Simulation summary

Crystal & Symmetry & System & Functional & Remark & Residual resistivity ρ_↑ of the spin channel parallel to the initial magnetic moments [micro-ohm cm] & Residual electrical resistivity of the down-spin subband alone (initial moments taken as spin up) [micro-ohm cm] \\
\hline
Co & P63/mmc, hexagonal & B atoms randomly occupying interstitial sites, 12.0 defects per 100 lattice sites, initialized ferromagnetically, no phonons, orientationally averaged & LDA + Kubo-Greenwood on PBEsol geometries & not checked against measurements; functionals differ widely on it; from only two cells; many defects may have changed form on relaxing; a cell changed shape, which a film might not allow & 59 & 180 \\